Calculated properties

* C13H14BrNO2S2 (No. 2): HSE06 hybrid DFT calculated band gap 3.01 eV
* BaScBi (I4/mmm): HSE06 hybrid DFT calculated band gap 0.00 eV
* TaFe2Rh (No. 123): HSE06 hybrid DFT calculated band gap 0.00 eV
* Ti5AlPb2 (I4/mcm): r2SCAN meta-GGA calculated band gap 0.00 eV